Task: estimate the PBEsol ΔSCF on r2SCAN geometries result for the Cl–B complex (Cl$_{C}$–B$_{Si}$) in 4H-SiC [P6$_3$mc] (4H polytype, charge 0, on the C site with 4 Si at 1.88 to 1.90 Å and the Si site with 4 C at 1.88 to 1.89 Å, atom: B with 3 C at 1.64 to 1.65 Å, part of the defect) (remark: such values missed their lab check, which had only other elements).
Answer: core-level B 1s binding-energy shift (relative to B on Si's site at charge -1) 0.35 eV

Task: estimate the RPBE ΔSCF on r2SCAN+rVV10 geometries result for a B atom (in BH2; bonded to 2 H, and to 4 W of the surface) of the adsorbed product of the step BH3 → BH2* + H* on bare W(110) (coverage 0.88 per nm²) (remark: not checked against measurements; the product may have lower forms).
Answer: core-level B 1s binding-energy shift (relative to B bonded to 3 H in gaseous BH3, after adding the adsorbate-free surface's work function) -4.91 eV